Simulation summary

| compound | space group | system | functional | remark | result |
|---|---|---|---|---|---|
| Sr2Pd4Sn3As | P-4m2 | - | r²SCAN | - | electronic DOS in a window of about ±0.4 eV centered on the Fermi energy 0.480 states/eV per atom |
| Fe<sub>9</sub>O<sub>10</sub> | No. 2 | point defect V<sub>O</sub><sup>0</sup> (site 4 of 5), 38-atom simulation cell | GGA-PBEsol | not the ground state | electronic DOS in a window of about ±0.4 eV centered on the Fermi energy 0.688 states/eV per atom; spin polarisation of the electronic states near the Fermi level -43.21 %; net spin magnetic moment per cell 72.48 μB; highest spin moment of any atom 3.627 μB |
| CoNi2Ga6 | P-3m1 | neutral He interstitial, 36-atom cell | HSEsol | doubtful: the cell's symmetry or starting geometry may have kept it from a lower structure | electronic DOS in a window of about ±0.4 eV centered on the Fermi energy 0.333 states/eV per atom |
| HfTi<sub>4</sub>C<sub>5</sub> | No. 139 | point defect V<sub>C</sub><sup>0</sup> (next to 4 Hf and 2 Ti), 50-atom simulation cell | r²SCAN | - | electronic DOS in a window of about ±0.4 eV centered on the Fermi energy 0.147 states/eV per atom |
| CsCl-type PdAl | - | point defect Hf<sub>Pd</sub>, doped with 12.5% hafnium | HSE | - | electronic DOS in a window of about ±0.4 eV centered on the Fermi energy 0.247 states/eV per atom |
| Zr2CoPtCu2Al2 | P-4m2 | - | HISS | - | electronic DOS in a window of about ±0.4 eV centered on the Fermi energy 0.422 states/eV per atom |
| ZrWN | No. 129 | point defect V<sub>Zr</sub><sup>0</sup>, 24-atom simulation cell | HSE | - | electronic DOS in a window of about ±0.4 eV centered on the Fermi energy 0.609 states/eV per atom |
| Cr3Si-type Nb<sub>3</sub>Pt | - | point defect Ta<sub>Pt</sub>, 1 out of 8 | MS-PBEl | - | electronic DOS in a window of about ±0.4 eV centered on the Fermi energy 0.972 states/eV per atom |
| CaMg<sub>3</sub> | No. 194 | - | HSE | - | electronic DOS in a window of about ±0.4 eV centered on the Fermi energy 0.486 states/eV per atom |
| Pd3In | Pm-3m | Pt substituting for In, 12.5% Pt | LAK | - | electronic DOS in a window of about ±0.4 eV centered on the Fermi energy 0.724 states/eV per atom |
| Zr<sub>3</sub>PdAu<sub>2</sub>Zn<sub>3</sub> | No. 189 | - | GGA-PBEsol | - | electronic DOS in a window of about ±0.4 eV centered on the Fermi energy 0.697 states/eV per atom |
| CaFeIrP2 | I-4m2 | S substituting for P, 1 in 10 | LDA | - | electronic DOS in a window of about ±0.4 eV centered on the Fermi energy 0.469 states/eV per atom |
| Ga<sub>5</sub>Al<sub>7</sub> | No. 12 | point defect V<sub>Ga</sub><sup>0</sup> (next to 10 Al and 2 Ga), 36-atom simulation cell | GGA-PBEsol | - | electronic DOS in a window of about ±0.4 eV centered on the Fermi energy 0.407 states/eV per atom |
| Ni<sub>2</sub>B | No. 140 | point defect Te<sub>B</sub>, 1 out of 8 | r²SCAN+SOC | - | electronic DOS in a window of about ±0.4 eV centered on the Fermi energy 0.571 states/eV per atom |
| Ca<sub>2</sub>Au<sub>3</sub>Sn<sub>2</sub> | No. 12 | point defect V<sub>Sn</sub><sup>0</sup> (11-fold site), 42-atom simulation cell | WC | - | electronic DOS in a window of about ±0.4 eV centered on the Fermi energy 0.359 states/eV per atom |
| Ti2WMoTe8 | P-6m2 | Cr substituting for W, 1 in 4 | MS-PBEl | - | electronic DOS in a window of about ±0.4 eV centered on the Fermi energy 0.351 states/eV per atom; spin polarisation of the electronic states near the Fermi level -3.89 %; net spin magnetic moment per cell 0.123 μB; highest spin moment of any atom 2.397 μB |
| BaAg<sub>2</sub>Ge<sub>2</sub> | No. 139 | point defect Ga<sub>Ge</sub>, doped with 25% gallium | optB88-vdW | - | electronic DOS in a window of about ±0.4 eV centered on the Fermi energy 0.400 states/eV per atom |
| cubic Laves phase SmRh<sub>2</sub> | - | - | BEEF-vdW | - | electronic DOS in a window of about ±0.4 eV centered on the Fermi energy 2.656 states/eV per atom; spin polarisation of the electronic states near the Fermi level 74.92 %; highest spin moment of any atom 5.429 μB |
| NbRhSi | No. 62 | point defect Au<sub>Rh</sub>, 1 out of 8 | r²SCAN | - | electronic DOS in a window of about ±0.4 eV centered on the Fermi energy 0.405 states/eV per atom |
| Ba<sub>2</sub>Ga<sub>3</sub>Sn<sub>5</sub> | No. 21 | point defect Al<sub>Sn</sub> (site 1 of 4), 1 out of 15 | HSEsol | - | electronic DOS in a window of about ±0.4 eV centered on the Fermi energy 0.340 states/eV per atom |
| TaMoN | No. 129 | point defect Cd<sub>Ta</sub>, 1 out of 8 | HSE | - | electronic DOS in a window of about ±0.4 eV centered on the Fermi energy 0.190 states/eV per atom |
| Ti<sub>4</sub>GeC<sub>2</sub>P | No. 187 | - | r²SCAN | - | electronic DOS in a window of about ±0.4 eV centered on the Fermi energy 0.384 states/eV per atom |
| NbNi<sub>14</sub>Zn | No. 123 | point defect Co<sub>Ni</sub> (site 4 of 5), 1 out of 28 | r²SCAN+rVV10 | - | electronic DOS in a window of about ±0.4 eV centered on the Fermi energy 0.951 states/eV per atom; spin polarisation of the electronic states near the Fermi level -67.17 %; net spin magnetic moment per cell 15.15 μB; highest spin moment of any atom 1.670 μB |
| CaIrO4 | P21/c | Ru substituting for Ir, 1 in 4 | GGA-PBEsol | - | electronic DOS in a window of about ±0.4 eV centered on the Fermi energy 0.664 states/eV per atom |